Computed values

Formula	Space group	Method	Result
Li3Mg3GaPb2	P-62m	r2SCAN meta-GGA	net spin moment 0.00 μB/atom
NaCaHg2	Fm-3m	r2SCAN meta-GGA	cell volume per atom 25.5 Å^3/atom
rhombohedral MoS2Se2	R-3	r2SCAN meta-GGA	energy width of the hyperbolic regime 0.06 eV; C* (CIE L*C*h) 10; CIELAB L* 49; CIELAB red–green component 10; yellowness (b*) -1; lowest of the three principal plasma energies 0.17 eV
cubic Li2Na	Fd-3m	DFT (PBE)	mass per unit volume 0.78 g/cm³; energy above the lowest-energy combination of other phases 38 meV atom⁻¹; cohesive energy E_c 1.39 eV atom⁻¹; N(E_F) 0.48 per eV per atom
chalcopyrite MgN2Si	I-42d	r2SCAN, averaged at 300 K	mean hole effective mass m_h* 1.78 m_0
RbPN2	Fd-3m	HSE06 hybrid DFT	calculated minimum direct energy gap 4.33 eV
orthorhombic CsO2Sb	Pbcm	the Bethe-Salpeter equation (on r2SCAN's bands)	BSE-calculated electron–hole binding energy of the lowest-lying spin-singlet exciton 1.263 eV; energy offset ΔE of the lowest optically bright exciton from the lowest singlet state 0.000 meV; energy of the first non-dark singlet exciton relative to the lowest singlet 0.000 meV; total oscillator strength per unit volume of the lowest-energy bright exciton 1.52 per nm³; first bright exciton's oscillator strength in its most strongly absorbed polarisation 4.5 per nm³; exciton singlet–triplet splitting 439.0 meV
orthorhombic AlGeNaPt3	Imm2	r2SCAN meta-GGA	mass per unit volume 11.28 g/cm³; energy above the lowest-energy combination of other phases 29 meV atom⁻¹; cohesive energy E_c 4.96 eV atom⁻¹; N(E_F) 0.22 per eV per atom
BaAuBH4	R3m	HSE06 hybrid DFT	calculated minimum direct energy gap 3.09 eV
α-IrSn4	-	PBEsol, quasi-harmonic to first order	average linear thermal expansion coefficient from 300 to 1000 K calculated with PBEsol 11.2 ppm/K; average linear thermal expansion coefficient at 300 K (PBEsol) 10.9 ppm/K; mode-averaged Grüneisen parameter at 300 K calculated with the PBEsol functional 1.67; thermal pressure coefficient αK_T at 300 K (PBEsol) 2.95 MPa/K
rhombohedral Cs2LaS4Y	R-3m	DD-RSH-CAM with spin-orbit coupling	calculated VBM–CBM gap 3.89 eV
orthorhombic AlCZr3	Cmcm	r2SCAN meta-GGA	formation energy per atom -0.68 eV atom⁻¹